Relaxed structures from a DFT study of these cases:
- a 2-atom Pd cluster on monolayer MoSe2
- a single Pd adatom on monolayer MoSe2
- a 3-atom Pd cluster on monolayer MoSe2
- a 4-atom Pd cluster on monolayer MoSe2
- a 5-atom Pd cluster on monolayer MoSe2
- a 6-atom Pd cluster on monolayer MoSe2

They can include metastable forms and reference structures, such as a clean host or a free molecule. Learned potentials proposed many of the starting structures, and made any amorphous part.

A slab (Mo16Pd4Se32), relaxed in r2SCAN+rVV10:
52
Lattice="13.2152 0 0 6.6076 11.4447 0 0 0 21.8" pbc="T T F"
Se 1.655 0.955 2.012
Se 4.956 0.954 1.981
Se 8.259 0.953 1.981
Se 11.559 0.955 2.012
Se 3.304 3.812 2.012
Se 6.608 3.815 1.973
Se 9.911 3.811 2.012
Se 4.951 6.673 1.984
Se 8.264 6.674 1.983
Se 11.566 6.678 2.012
Se 14.865 6.678 2.011
Se 6.608 9.542 1.983
Se 9.912 9.537 1.972
Se 13.215 9.538 1.98
Se 16.519 9.538 1.973
Se 13.215 3.814 2.1
Mo 6.607 -0.001 3.637
Mo 4.974 2.865 3.642
Mo 8.241 2.865 3.643
Mo 6.608 5.72 3.638
Mo 8.261 8.585 3.637
Mo 11.551 8.598 3.642
Mo 14.879 8.597 3.642
Mo 18.169 8.585 3.637
Mo 9.918 11.427 3.642
Mo 16.513 11.427 3.643
Mo 1.719 2.823 3.696
Mo 11.496 2.823 3.697
Mo 3.317 5.73 3.661
Mo 9.898 5.73 3.661
Mo 13.216 5.799 3.696
Mo 6.607 11.429 3.661
Se 13.216 3.816 5.215
Se 4.963 0.949 5.294
Se 8.252 0.949 5.294
Se 6.607 3.82 5.306
Se 4.978 6.689 5.303
Se 8.238 6.689 5.303
Se 6.607 9.512 5.303
Se 9.908 9.535 5.305
Se 13.215 9.545 5.294
Se 16.523 9.534 5.306
Se 1.671 0.853 5.359
Se 11.545 0.852 5.36
Se 3.401 3.849 5.359
Se 9.814 3.85 5.359
Se 11.486 6.743 5.358
Se 14.944 6.743 5.359
Pd 11.692 2.937 6.785
Pd 14.738 2.936 6.786
Pd 13.216 5.569 6.789
Pd 13.215 3.809 8.732

A slab (Mo16Pd4Se32), relaxed in r2SCAN+rVV10:
52
Lattice="13.2152 0 0 6.6076 11.4447 0 0 0 21.8" pbc="T T F"
Se 1.656 0.95 1.962
Se 8.256 0.95 1.962
Se 4.956 0.978 2.022
Se 11.564 0.954 1.959
Se 9.913 3.82 1.962
Se 13.214 3.821 1.962
Se 8.238 6.664 2.022
Se 11.563 6.675 1.976
Se 14.888 6.664 2.022
Se 6.613 9.535 1.962
Se 9.91 9.538 1.976
Se 13.216 9.538 1.976
Se 16.514 9.536 1.962
Se 3.323 3.826 2.085
Se 6.588 3.826 2.085
Se 4.956 6.654 2.085
Mo 8.307 2.834 3.637
Mo 14.82 2.834 3.637
Mo 11.563 2.866 3.618
Mo 9.922 5.719 3.642
Mo 13.205 5.72 3.642
Mo 8.262 8.594 3.642
Mo 11.563 8.584 3.634
Mo 14.865 8.594 3.642
Mo 18.171 8.638 3.637
Mo 6.612 11.442 3.618
Mo 9.904 11.437 3.642
Mo 13.223 11.437 3.642
Mo 16.516 11.443 3.618
Mo 4.956 2.819 3.731
Mo 6.643 5.743 3.732
Mo 16.483 5.743 3.731
Se 1.633 0.933 5.293
Se 8.28 0.932 5.293
Se 11.564 0.954 5.267
Se 9.939 3.808 5.293
Se 13.188 3.809 5.293
Se 11.563 6.678 5.296
Se 9.914 9.536 5.296
Se 13.213 9.536 5.296
Se 6.616 9.565 5.293
Se 16.511 9.565 5.293
Se 4.956 0.812 5.375
Se 3.188 3.748 5.358
Se 6.723 3.748 5.359
Se 8.382 6.747 5.375
Se 14.744 6.747 5.375
Se 4.955 6.81 5.359
Pd 4.955 2.861 6.756
Pd 6.609 5.723 6.755
Pd 16.517 5.722 6.756
Pd 4.956 4.769 8.516

A slab (Mo16Pd4Se32), relaxed in PBEsol:
52
Lattice="13.0708 0 0 6.5354 11.3196 0 0 0 21.5617" pbc="T T F"
Se 8.156 0.933 1.944
Se 11.426 0.948 1.92
Se 1.658 0.955 1.942
Se 6.532 3.721 1.913
Se 9.804 3.762 1.918
Se 13.084 3.782 1.943
Se 11.46 6.618 1.942
Se 16.3 9.452 1.93
Se 4.887 0.928 1.967
Se 3.268 3.767 1.962
Se 4.891 6.604 1.963
Se 8.21 6.633 1.964
Se 14.698 6.607 1.965
Se 9.781 9.42 2.022
Se 13.051 9.428 1.968
Se 6.574 9.45 1.976
Mo 6.586 5.598 3.548
Mo 3.26 0.006 3.648
Mo 9.793 0.005 3.606
Mo 13.075 0.053 3.592
Mo 1.637 2.825 3.618
Mo 4.906 2.82 3.622
Mo 8.166 2.819 3.6
Mo 11.437 2.83 3.584
Mo 9.848 5.638 3.589
Mo 16.308 5.641 3.621
Mo 13.067 5.665 3.62
Mo 11.438 8.48 3.648
Mo 14.695 8.498 3.627
Mo 17.947 8.559 3.573
Mo 13.067 11.317 3.625
Mo 8.159 8.482 3.688
Se 4.976 6.625 5.127
Se 4.91 0.943 5.296
Se 8.171 0.949 5.278
Se 1.621 0.957 5.293
Se 11.425 0.97 5.257
Se 3.27 3.723 5.322
Se 6.54 3.753 5.296
Se 9.818 3.75 5.254
Se 13.062 3.768 5.264
Se 8.213 6.447 5.29
Se 11.437 6.585 5.293
Se 14.664 6.628 5.323
Se 13.07 9.441 5.298
Se 16.305 9.456 5.311
Se 6.443 9.562 5.299
Se 9.846 9.457 5.37
Pd 7.975 8.366 6.684
Pd 3.51 5.801 6.764
Pd 4.951 8.285 6.876
Pd 6.365 5.885 6.954

A slab (Mo16Pd4Se32), relaxed in rev-vdW-DF2:
52
Lattice="13.2148 0 0 6.6074 11.4444 0 0 0 21.7994" pbc="T T F"
Se 6.606 3.767 1.945
Se 4.943 0.937 1.999
Se 8.247 0.943 1.979
Se 1.673 0.965 1.977
Se 11.554 0.959 1.956
Se 3.303 3.805 1.986
Se 9.913 3.805 1.954
Se 13.227 3.823 1.976
Se 4.95 6.677 1.983
Se 8.296 6.7 1.994
Se 11.584 6.689 1.978
Se 14.856 6.681 1.988
Se 9.891 9.526 2.049
Se 13.195 9.534 1.999
Se 6.641 9.555 2.005
Se 16.484 9.556 1.961
Mo 9.902 0.005 3.648
Mo 13.218 0.05 3.636
Mo 8.257 2.852 3.642
Mo 11.563 2.861 3.63
Mo 6.649 5.665 3.591
Mo 9.952 5.702 3.634
Mo 16.493 5.707 3.646
Mo 18.146 8.642 3.612
Mo 3.296 0.005 3.688
Mo 1.657 2.858 3.659
Mo 4.959 2.852 3.659
Mo 13.213 5.728 3.661
Mo 8.251 8.576 3.722
Mo 11.563 8.575 3.688
Mo 14.858 8.59 3.664
Mo 13.21 11.442 3.668
Se 5.019 6.692 5.197
Se 1.641 0.968 5.343
Se 4.961 0.957 5.346
Se 8.261 0.959 5.33
Se 11.553 0.977 5.311
Se 6.61 3.797 5.338
Se 9.924 3.795 5.308
Se 13.209 3.811 5.317
Se 8.291 6.535 5.338
Se 11.565 6.66 5.343
Se 13.217 9.541 5.348
Se 6.519 9.648 5.345
Se 3.309 3.787 5.36
Se 14.846 6.693 5.362
Se 9.948 9.558 5.415
Se 16.49 9.555 5.353
Pd 8.058 8.458 6.797
Pd 3.58 5.889 6.921
Pd 5.009 8.383 6.995
Pd 6.439 5.98 7.084

A slab (Mo16Pd4Se32), relaxed in PBEsol:
52
Lattice="13.0708 0 0 6.5354 11.3196 0 0 0 21.5617" pbc="T T F"
Se 4.901 0.943 1.932
Se 8.169 0.943 1.932
Se 6.535 3.771 1.923
Se 4.896 6.6 1.934
Se 8.175 6.6 1.935
Se 6.536 9.439 1.934
Se 9.805 9.434 1.923
Se 13.071 9.433 1.932
Se 16.337 9.434 1.923
Se 1.637 0.946 1.966
Se 11.433 0.945 1.966
Se 3.267 3.77 1.966
Se 9.803 3.769 1.966
Se 11.441 6.605 1.966
Se 14.701 6.604 1.966
Se 13.071 3.773 2.077
Mo 6.535 0 3.593
Mo 4.921 2.833 3.601
Mo 8.15 2.833 3.601
Mo 3.281 5.668 3.622
Mo 6.535 5.656 3.593
Mo 9.79 5.668 3.622
Mo 8.172 8.492 3.594
Mo 11.425 8.505 3.601
Mo 14.716 8.505 3.601
Mo 17.969 8.491 3.593
Mo 6.535 11.304 3.622
Mo 9.81 11.302 3.601
Mo 16.331 11.302 3.602
Mo 1.712 2.785 3.666
Mo 11.359 2.785 3.666
Mo 13.071 5.75 3.666
Se 13.071 3.773 5.154
Se 1.654 0.828 5.331
Se 11.417 0.828 5.331
Se 4.91 0.939 5.258
Se 8.161 0.939 5.258
Se 3.378 3.813 5.331
Se 6.535 3.779 5.271
Se 9.693 3.813 5.331
Se 4.927 6.618 5.267
Se 8.144 6.618 5.267
Se 11.348 6.678 5.331
Se 14.794 6.679 5.331
Se 6.535 9.403 5.267
Se 9.799 9.43 5.271
Se 13.071 9.442 5.258
Se 16.343 9.43 5.27
Pd 11.562 2.902 6.725
Pd 14.579 2.903 6.725
Pd 13.071 5.513 6.727
Pd 13.07 3.77 8.673

A slab (Mo16Pd4Se32), relaxed in rev-vdW-DF2:
52
Lattice="13.2148 0 0 6.6074 11.4444 0 0 0 21.7994" pbc="T T F"
Se 1.656 0.957 1.998
Se 4.956 0.953 1.963
Se 8.259 0.953 1.963
Se 11.559 0.956 1.998
Se 3.303 3.811 1.998
Se 6.608 3.813 1.954
Se 9.911 3.81 1.998
Se 4.95 6.673 1.965
Se 8.264 6.673 1.965
Se 11.567 6.678 1.998
Se 14.863 6.678 1.998
Se 6.608 9.543 1.965
Se 9.913 9.538 1.954
Se 13.215 9.538 1.963
Se 16.517 9.539 1.954
Se 13.215 3.814 2.104
Mo 6.607 0 3.635
Mo 4.975 2.864 3.641
Mo 8.239 2.863 3.642
Mo 6.607 5.718 3.634
Mo 8.263 8.585 3.634
Mo 11.551 8.599 3.641
Mo 14.879 8.599 3.641
Mo 18.167 8.585 3.633
Mo 9.919 11.426 3.641
Mo 16.511 11.426 3.642
Mo 1.726 2.818 3.706
Mo 11.489 2.818 3.706
Mo 3.317 5.73 3.661
Mo 9.898 5.73 3.66
Mo 13.215 5.808 3.706
Mo 6.608 11.429 3.66
Se 13.215 3.815 5.222
Se 4.963 0.949 5.308
Se 8.251 0.949 5.309
Se 6.607 3.82 5.32
Se 4.98 6.69 5.316
Se 8.235 6.69 5.316
Se 6.607 9.509 5.316
Se 9.907 9.534 5.321
Se 13.215 9.546 5.308
Se 16.523 9.534 5.32
Se 1.671 0.843 5.376
Se 11.544 0.843 5.375
Se 3.409 3.853 5.376
Se 9.806 3.853 5.375
Se 11.478 6.748 5.375
Se 14.952 6.748 5.375
Pd 11.688 2.934 6.816
Pd 14.742 2.934 6.817
Pd 13.215 5.575 6.819
Pd 13.214 3.811 8.781

A slab (Mo16Pd5Se32), relaxed in r2SCAN+rVV10:
53
Lattice="13.2152 0 0 6.6076 11.4447 0 0 0 21.8" pbc="T T F"
Se 4.947 0.925 1.986
Se 8.26 0.884 1.952
Se 11.571 0.94 2.006
Se 1.652 0.957 2.014
Se 3.271 3.831 1.988
Se 6.577 3.828 1.954
Se 9.941 3.825 1.985
Se 13.232 3.826 2.019
Se 4.934 6.69 2.003
Se 8.266 6.718 1.992
Se 11.585 6.692 2.019
Se 14.865 6.673 2.025
Se 6.598 9.545 2.002
Se 9.922 9.547 2.007
Se 13.214 9.52 2.015
Se 16.517 9.521 2.011
Mo 4.919 2.847 3.604
Mo 8.239 2.804 3.551
Mo 11.592 2.844 3.647
Mo 6.607 5.756 3.622
Mo 9.909 5.764 3.64
Mo 3.308 0 3.668
Mo 1.659 2.87 3.674
Mo 3.304 5.719 3.677
Mo 13.22 5.725 3.69
Mo 8.259 8.616 3.657
Mo 11.565 8.589 3.683
Mo 14.867 8.58 3.677
Mo 18.168 8.583 3.673
Mo 6.606 11.439 3.668
Mo 13.216 11.437 3.655
Mo 16.515 11.431 3.659
Se 6.621 3.774 5.198
Se 9.847 3.782 5.198
Se 11.558 0.921 5.347
Se 1.653 0.955 5.321
Se 4.974 0.966 5.332
Se 8.263 0.959 5.315
Se 3.325 3.804 5.328
Se 4.966 6.669 5.341
Se 8.248 6.735 5.341
Se 14.878 6.68 5.34
Se 6.605 9.543 5.327
Se 9.912 9.548 5.332
Se 13.221 9.546 5.332
Se 16.518 9.535 5.329
Se 13.237 3.826 5.364
Se 11.576 6.685 5.366
Pd 11.307 3.008 6.9
Pd 9.835 5.484 6.914
Pd 6.926 5.329 7.006
Pd 5.704 2.796 7.144
Pd 8.467 2.986 7.079

A slab (Mo16Pd5Se32, net moment 2 μB), relaxed in r2SCAN+rVV10:
53
Lattice="13.2152 0 0 6.6076 11.4447 0 0 0 21.8" pbc="T T F"
Se 8.252 0.949 1.992
Se 11.556 0.916 1.961
Se 1.666 0.96 2.009
Se 4.96 0.957 2.003
Se 3.309 3.818 2.03
Se 6.596 3.814 1.994
Se 9.875 3.828 1.961
Se 13.237 3.828 2.018
Se 4.95 6.673 2.004
Se 8.253 6.68 1.989
Se 11.576 6.685 2.01
Se 14.872 6.679 2.031
Se 6.607 9.529 1.99
Se 9.915 9.539 1.989
Se 13.22 9.539 2.004
Se 16.513 9.527 1.995
Mo 11.514 2.833 3.577
Mo 8.246 2.86 3.645
Mo 9.905 5.729 3.642
Mo 8.26 8.584 3.649
Mo 6.61 11.436 3.642
Mo 16.512 11.434 3.645
Mo 6.609 0.001 3.659
Mo 1.68 2.84 3.681
Mo 4.968 2.861 3.67
Mo 3.315 5.729 3.682
Mo 6.609 5.72 3.655
Mo 13.211 5.757 3.683
Mo 11.557 8.596 3.656
Mo 14.873 8.594 3.67
Mo 18.17 8.586 3.655
Mo 9.919 11.433 3.656
Se 13.136 3.768 5.208
Se 4.959 0.948 5.318
Se 8.262 0.955 5.308
Se 11.571 0.956 5.296
Se 6.623 3.817 5.32
Se 9.917 3.82 5.295
Se 4.981 6.69 5.321
Se 8.258 6.677 5.306
Se 6.608 9.536 5.306
Se 9.905 9.534 5.317
Se 13.212 9.543 5.318
Se 16.528 9.55 5.32
Se 1.656 0.873 5.357
Se 3.362 3.843 5.368
Se 11.494 6.721 5.359
Se 14.921 6.713 5.369
Pd 13.228 5.527 6.847
Pd 14.704 2.977 6.851
Pd 12.307 1.804 7.468
Pd 11.023 4.026 7.466
Pd 13.187 3.8 8.899

A slab (Mo16Pd5Se32), relaxed in r2SCAN+rVV10:
53
Lattice="13.2152 0 0 6.6076 11.4447 0 0 0 21.8" pbc="T T F"
Se 1.657 0.952 2.013
Se 4.955 0.955 1.971
Se 8.255 0.952 2.011
Se 3.303 3.821 1.984
Se 6.608 3.822 1.984
Se 9.909 3.819 1.994
Se 13.219 3.821 1.995
Se 4.956 6.679 1.983
Se 8.262 6.671 1.981
Se 11.565 6.67 1.99
Se 14.861 6.671 1.982
Se 6.621 9.54 2.023
Se 9.914 9.533 1.98
Se 13.214 9.532 1.979
Se 16.507 9.54 2.021
Se 11.564 0.93 2.093
Mo 4.955 2.861 3.637
Mo 3.305 5.726 3.643
Mo 6.605 5.727 3.644
Mo 9.904 5.722 3.648
Mo 8.277 8.565 3.645
Mo 11.564 8.583 3.639
Mo 14.85 8.567 3.646
Mo 9.933 11.442 3.641
Mo 13.194 11.442 3.639
Mo 8.25 2.878 3.653
Mo 11.563 2.923 3.662
Mo 14.876 2.879 3.654
Mo 13.222 5.723 3.651
Mo 4.954 8.564 3.653
Mo 6.68 11.412 3.703
Mo 16.447 11.411 3.702
Se 11.562 0.974 5.22
Se 4.957 0.958 5.3
Se 3.322 3.831 5.301
Se 6.59 3.831 5.299
Se 9.874 3.845 5.347
Se 13.252 3.843 5.349
Se 4.955 6.662 5.311
Se 8.263 6.669 5.307
Se 11.562 6.682 5.298
Se 14.866 6.67 5.308
Se 9.921 9.534 5.301
Se 13.206 9.534 5.3
Se 1.783 1.018 5.353
Se 8.129 1.017 5.351
Se 6.619 9.448 5.372
Se 16.509 9.45 5.374
Pd 9.914 0.161 6.776
Pd 13.209 0.152 6.769
Pd 11.555 2.518 6.99
Pd 18.166 9.541 7.336
Pd 11.57 0.534 8.805

A slab (Mo16Pd5Se32), relaxed in r2SCAN+rVV10:
53
Lattice="13.2152 0 0 6.6076 11.4447 0 0 0 21.8" pbc="T T F"
Se 1.659 0.965 2.03
Se 4.948 0.957 2.009
Se 8.241 0.973 1.983
Se 11.578 0.985 2
Se 3.296 3.801 2.01
Se 6.605 3.809 2.002
Se 9.912 3.821 2.002
Se 13.222 3.82 2.013
Se 4.954 6.617 1.954
Se 14.857 6.647 1.986
Se 8.27 6.671 2.015
Se 11.567 6.674 2.01
Se 6.637 9.546 2.014
Se 9.919 9.544 2.024
Se 13.184 9.55 1.972
Se 16.488 9.552 1.951
Mo 9.904 0.034 3.616
Mo 18.135 8.531 3.566
Mo 14.832 8.574 3.601
Mo 3.312 0.008 3.684
Mo 6.608 0 3.654
Mo 13.208 0.036 3.669
Mo 4.955 2.863 3.666
Mo 8.257 2.863 3.661
Mo 11.563 2.88 3.664
Mo 14.868 2.868 3.684
Mo 3.306 5.716 3.653
Mo 6.604 5.713 3.657
Mo 9.915 5.713 3.666
Mo 13.22 5.72 3.67
Mo 8.293 8.563 3.671
Mo 11.576 8.591 3.664
Se 6.53 9.481 5.22
Se 16.515 9.514 5.214
Se 8.263 0.95 5.314
Se 4.976 0.962 5.326
Se 3.313 3.825 5.329
Se 6.606 3.812 5.321
Se 9.907 3.814 5.325
Se 13.214 3.823 5.334
Se 4.958 6.685 5.318
Se 11.567 6.68 5.319
Se 14.892 6.694 5.328
Se 13.236 9.534 5.309
Se 1.684 0.971 5.374
Se 11.525 0.99 5.36
Se 8.263 6.618 5.358
Se 9.974 9.565 5.365
Pd 8.12 8.717 6.831
Pd 6.607 11.207 6.891
Pd 17.029 10.869 7.141
Pd 15.844 8.352 7.18
Pd 5.37 8.609 7.185

A slab (Mo16Pd5Se32), relaxed in r2SCAN+rVV10:
53
Lattice="13.2152 0 0 6.6076 11.4447 0 0 0 21.8" pbc="T T F"
Se 4.95 0.923 2.001
Se 8.285 0.927 1.994
Se 1.638 0.951 2.009
Se 11.572 0.954 2.001
Se 3.249 3.848 1.953
Se 6.634 3.835 1.955
Se 9.936 3.823 1.993
Se 13.207 3.822 2.008
Se 4.935 6.699 1.986
Se 8.287 6.696 1.98
Se 11.567 6.68 2.018
Se 14.858 6.688 2.013
Se 6.607 9.535 2.011
Se 9.913 9.521 2.02
Se 13.22 9.519 2.023
Se 16.522 9.527 2.009
Mo 8.292 2.847 3.619
Mo 4.921 2.912 3.561
Mo 6.615 5.76 3.604
Mo 13.208 0.003 3.666
Mo 11.565 2.863 3.667
Mo 14.86 2.868 3.659
Mo 9.909 5.722 3.666
Mo 13.216 5.723 3.673
Mo 16.512 5.723 3.656
Mo 8.262 8.571 3.668
Mo 11.565 8.576 3.687
Mo 14.873 8.58 3.683
Mo 18.167 8.581 3.668
Mo 9.877 11.426 3.657
Mo 13.253 11.429 3.655
Mo 16.541 11.433 3.659
Se 4.952 1.034 5.208
Se 6.578 3.827 5.205
Se 11.567 0.955 5.326
Se 3.307 3.809 5.319
Se 9.903 3.811 5.329
Se 13.213 3.817 5.326
Se 4.958 6.652 5.33
Se 8.244 6.662 5.319
Se 11.56 6.66 5.333
Se 14.872 6.667 5.332
Se 6.608 9.534 5.319
Se 16.528 9.534 5.332
Se 1.613 0.975 5.353
Se 8.314 0.951 5.351
Se 9.906 9.492 5.365
Se 13.216 9.511 5.371
Pd 3.529 0.101 6.868
Pd 6.421 0.153 6.904
Pd 4.874 2.552 7.133
Pd 7.638 2.746 7.075
Pd 6.049 5.047 7.167

A slab (Mo16Pd5Se32), relaxed in r2SCAN+rVV10:
53
Lattice="13.2152 0 0 6.6076 11.4447 0 0 0 21.8" pbc="T T F"
Se 1.648 0.964 1.962
Se 11.569 0.963 1.967
Se 3.315 3.807 2.014
Se 9.883 3.798 2.032
Se 13.205 3.81 1.982
Se 4.953 6.677 1.955
Se 8.27 6.677 1.967
Se 11.554 6.669 1.982
Se 14.86 6.672 1.966
Se 6.614 9.541 1.962
Se 9.918 9.529 1.962
Se 16.518 9.534 1.955
Se 13.214 9.551 2.014
Se 4.985 0.971 2.094
Se 8.248 0.961 2.08
Se 6.608 3.801 2.08
Mo 0.005 0.008 3.623
Mo 14.851 2.858 3.644
Mo 13.212 5.721 3.637
Mo 16.511 5.738 3.632
Mo 6.607 5.781 3.636
Mo 8.269 8.584 3.623
Mo 11.552 8.571 3.644
Mo 14.877 8.568 3.632
Mo 18.169 8.582 3.613
Mo 9.861 11.415 3.629
Mo 16.57 11.415 3.636
Mo 4.919 2.911 3.726
Mo 8.284 2.875 3.736
Mo 11.566 2.857 3.654
Mo 9.909 5.726 3.654
Mo 13.24 11.388 3.726
Se 1.637 0.947 5.304
Se 4.861 0.899 5.306
Se 11.594 0.943 5.299
Se 13.209 3.818 5.303
Se 4.943 6.706 5.288
Se 8.266 6.708 5.299
Se 11.563 6.669 5.303
Se 14.865 6.675 5.293
Se 6.607 9.537 5.268
Se 9.898 9.528 5.304
Se 16.538 9.511 5.288
Se 8.393 0.876 5.368
Se 3.167 3.903 5.365
Se 10.004 3.869 5.389
Se 6.607 3.969 5.368
Se 13.223 9.375 5.365
Pd 4.922 2.9 6.735
Pd 13.231 11.396 6.734
Pd 8.203 2.829 6.787
Pd 4.069 0.443 7.507
Pd 6.442 1.812 8.525

A slab (Mo16Pd5Se32), relaxed in PBEsol:
53
Lattice="13.0708 0 0 6.5354 11.3196 0 0 0 21.5617" pbc="T T F"
Se 8.146 0.964 1.933
Se 4.9 6.534 1.9
Se 14.693 6.568 1.936
Se 13.034 9.446 1.925
Se 16.303 9.448 1.896
Se 4.894 0.944 1.966
Se 1.643 0.955 1.988
Se 11.458 0.979 1.951
Se 3.258 3.757 1.964
Se 6.533 3.767 1.957
Se 9.803 3.781 1.954
Se 13.079 3.78 1.967
Se 8.179 6.6 1.972
Se 11.44 6.602 1.965
Se 6.574 9.445 1.976
Se 9.811 9.44 1.984
Mo 17.932 8.429 3.514
Mo 3.277 0.008 3.65
Mo 9.796 0.038 3.567
Mo 13.064 0.044 3.636
Mo 4.901 2.831 3.627
Mo 8.167 2.83 3.62
Mo 14.705 2.838 3.648
Mo 11.436 2.852 3.623
Mo 3.271 5.655 3.612
Mo 6.53 5.652 3.618
Mo 9.806 5.651 3.628
Mo 13.074 5.659 3.631
Mo 8.208 8.465 3.642
Mo 11.45 8.496 3.629
Mo 14.667 8.477 3.553
Mo 13.074 11.317 3.616
Se 6.443 9.372 5.168
Se 16.335 9.411 5.157
Se 8.179 0.936 5.282
Se 1.673 0.966 5.348
Se 4.927 0.953 5.294
Se 11.387 0.987 5.324
Se 3.278 3.787 5.295
Se 6.534 3.769 5.287
Se 9.797 3.773 5.292
Se 13.068 3.783 5.301
Se 8.171 6.533 5.331
Se 4.902 6.62 5.288
Se 11.439 6.605 5.288
Se 14.732 6.623 5.294
Se 13.099 9.426 5.278
Se 9.875 9.465 5.341
Pd 8.031 8.611 6.758
Pd 6.526 11.106 6.813
Pd 15.613 8.27 7.102
Pd 5.273 8.52 7.121
Pd 16.811 10.774 7.073

A slab (Mo16Pd5Se32), relaxed in rev-vdW-DF2:
53
Lattice="13.2148 0 0 6.6074 11.4444 0 0 0 21.7994" pbc="T T F"
Se 4.954 6.617 1.937
Se 16.489 9.55 1.936
Se 1.659 0.963 2.015
Se 4.946 0.956 1.994
Se 8.239 0.974 1.965
Se 11.581 0.985 1.983
Se 3.295 3.801 1.992
Se 6.605 3.811 1.987
Se 9.911 3.821 1.985
Se 13.221 3.82 1.995
Se 14.857 6.647 1.968
Se 8.269 6.672 2.003
Se 11.566 6.675 1.994
Se 6.638 9.545 2.007
Se 9.918 9.543 2.012
Se 13.183 9.548 1.956
Mo 9.904 0.035 3.613
Mo 18.133 8.527 3.569
Mo 14.832 8.573 3.6
Mo 3.312 0.008 3.686
Mo 6.609 -0.001 3.653
Mo 13.208 0.037 3.674
Mo 4.955 2.863 3.665
Mo 8.256 2.862 3.66
Mo 11.563 2.881 3.662
Mo 14.867 2.869 3.682
Mo 3.307 5.717 3.652
Mo 6.602 5.714 3.659
Mo 9.915 5.713 3.667
Mo 13.218 5.72 3.668
Mo 8.294 8.562 3.679
Mo 11.577 8.589 3.665
Se 6.526 9.479 5.239
Se 16.515 9.516 5.226
Se 8.264 0.948 5.328
Se 4.979 0.963 5.341
Se 3.312 3.827 5.343
Se 6.605 3.811 5.336
Se 9.907 3.813 5.34
Se 13.213 3.823 5.347
Se 4.956 6.687 5.335
Se 11.567 6.678 5.334
Se 14.891 6.695 5.34
Se 13.239 9.533 5.325
Se 1.685 0.974 5.388
Se 11.52 0.99 5.371
Se 8.263 6.614 5.375
Se 9.979 9.567 5.381
Pd 8.133 8.715 6.869
Pd 6.609 11.223 6.929
Pd 15.818 8.351 7.216
Pd 5.362 8.604 7.236
Pd 17.018 10.879 7.186

A slab (Mo16Pd5Se32), relaxed in PBEsol:
53
Lattice="13.0708 0 0 6.5354 11.3196 0 0 0 21.5617" pbc="T T F"
Se 1.63 0.956 1.909
Se 11.443 0.955 1.919
Se 13.059 3.768 1.937
Se 4.898 6.602 1.905
Se 8.182 6.602 1.919
Se 11.426 6.595 1.937
Se 14.696 6.598 1.918
Se 6.542 9.437 1.912
Se 9.812 9.423 1.909
Se 16.336 9.43 1.905
Se 8.157 0.954 2.044
Se 3.282 3.763 1.969
Se 6.538 3.757 2.044
Se 9.769 3.753 1.99
Se 13.069 9.45 1.969
Se 4.935 0.963 2.058
Mo 0.007 0.009 3.578
Mo 11.437 2.825 3.615
Mo 14.689 2.824 3.604
Mo 6.535 5.724 3.595
Mo 9.799 5.663 3.615
Mo 13.068 5.658 3.597
Mo 16.332 5.676 3.59
Mo 8.18 8.491 3.578
Mo 11.424 8.479 3.604
Mo 14.716 8.476 3.59
Mo 17.969 8.488 3.567
Mo 9.746 11.287 3.583
Mo 16.394 11.287 3.595
Mo 8.194 2.844 3.71
Mo 4.863 2.883 3.696
Mo 13.097 11.26 3.696
Se 6.534 9.432 5.228
Se 1.621 0.933 5.272
Se 4.796 0.882 5.259
Se 8.316 0.858 5.333
Se 11.473 0.93 5.265
Se 13.065 3.776 5.269
Se 3.116 3.871 5.334
Se 6.534 3.943 5.333
Se 4.887 6.637 5.252
Se 8.176 6.64 5.264
Se 11.436 6.597 5.269
Se 14.703 6.602 5.258
Se 13.079 9.253 5.334
Se 9.788 9.427 5.272
Se 16.36 9.403 5.252
Se 9.906 3.833 5.363
Pd 8.116 2.799 6.734
Pd 4.861 2.871 6.68
Pd 13.086 11.264 6.68
Pd 4.01 0.429 7.448
Pd 6.366 1.788 8.472

A slab (Mo16Pd5Se32), relaxed in rev-vdW-DF2:
53
Lattice="13.2148 0 0 6.6074 11.4444 0 0 0 21.7994" pbc="T T F"
Se 1.649 0.963 1.942
Se 11.568 0.963 1.949
Se 4.952 6.675 1.938
Se 8.27 6.675 1.949
Se 14.861 6.673 1.95
Se 6.613 9.54 1.945
Se 9.918 9.53 1.942
Se 16.516 9.534 1.938
Se 3.318 3.805 2.001
Se 9.88 3.797 2.018
Se 13.204 3.809 1.965
Se 11.553 6.67 1.965
Se 13.214 9.554 2.001
Se 4.985 0.971 2.088
Se 8.247 0.962 2.073
Se 6.608 3.8 2.073
Mo 0.005 0.009 3.619
Mo 14.851 2.855 3.642
Mo 13.212 5.721 3.634
Mo 16.512 5.739 3.632
Mo 6.607 5.785 3.636
Mo 8.269 8.583 3.619
Mo 11.55 8.572 3.643
Mo 14.878 8.569 3.632
Mo 18.167 8.581 3.611
Mo 9.855 11.412 3.629
Mo 16.572 11.413 3.636
Mo 4.918 2.912 3.737
Mo 8.286 2.876 3.745
Mo 11.566 2.856 3.652
Mo 9.908 5.727 3.652
Mo 13.24 11.386 3.737
Se 1.634 0.946 5.319
Se 4.854 0.895 5.32
Se 11.597 0.942 5.314
Se 13.209 3.818 5.316
Se 4.942 6.708 5.303
Se 8.266 6.711 5.314
Se 11.563 6.669 5.316
Se 14.864 6.674 5.307
Se 6.607 9.537 5.279
Se 9.896 9.526 5.319
Se 16.54 9.509 5.303
Se 8.398 0.875 5.381
Se 3.158 3.907 5.381
Se 10.014 3.874 5.404
Se 6.608 3.975 5.381
Se 13.222 9.365 5.381
Pd 8.216 2.836 6.819
Pd 4.918 2.908 6.769
Pd 13.236 11.388 6.769
Pd 4.063 0.439 7.551
Pd 6.452 1.818 8.579
